## hexagonal NaLiS2 (space group P-6m2, #187)
BEEF-vdW results
direction-averaged hole mass mh (harmonic mean): 0.977 m_e
C11: 57.39 GPa
C12: 36.47 GPa
C13: -5.18 GPa
C33: 98.85 GPa

## orthorhombic AgCu2Al (space group Pmm2, #25)
GGA-PBEsol results
lowest zone-center optical phonon frequency (negative if imaginary): 117.2 1/cm

## trigonal TiAs2O6H2 (space group P-3, #147)
HSE06+D3(BJ) results
C13: 21.21 GPa
C33: 40.12 GPa
C44: 30.78 GPa
isotropic Poisson ratio (VRH): 0.140

## hexagonal BaPtZn (space group P63/mmc, #194)
GGA-PBEsol results
DOS within ~0.2 eV of EF: 0.463 states/eV per atom

## tetragonal SrCa2Ga3 (space group P4/mmm, #123)
PET-OMAD-S (machine-learned potential) results
C44: 35.16 GPa
isotropic Poisson ratio (VRH): 0.293

## Sc6PdAuIn4 (space group I4/mmm)
GGA-PBEsol results
compression modulus: 84 GPa

## Sc2Ru3In (space group Cmmm)
rev-vdW-DF2 results
cell volume per atom: 16.3 Å³/atom

## orthorhombic BGaAl3As5 (space group Imm2, #44)
r²SCAN results
effective mass of electrons: 0.20 m_e

## trigonal HfTi3Si2C6 (space group P3m1, #156)
GGA-PBEsol results
remark: doubtful
ε∞ (isotropic average): 17.05
mean long-wavelength refractive index: 4.130

## tetragonal Co5Ni (space group P4/mmm, #123)
AM05 results
cell volume per atom: 10.3 Å³/atom

## orthorhombic Hf2N (dihafnium nitride) (space group Pnnm, #58)
GGA-PBEsol results
a: 5.164 angstrom
b: 5.439 angstrom
unit cell dimension c: 3.212 angstrom
density ρ: 13.66 g/cm3
average nearest-neighbor distance: 2.221 angstrom

## MgCdZn2S4 (space group Amm2)
DD-RSH-CAM results
theoretical Eg: 3.85 eV